According to r²SCAN + SOC, intermetallic Mn2Pt9Ag (space group P4/mmm) has a local orbital moment on Mn for spin quantisation along the c axis of 0.025 μB and a Mn orbital moment for magnetization along the a axis of 0.026 μB.
At the r²SCAN + SOC level, intermetallic Zr3Fe8Al (space group R3m) shows a local orbital moment on Al for spin quantisation along the c axis of -0.003 μB and an Al orbital moment for magnetization along the a axis of -0.003 μB.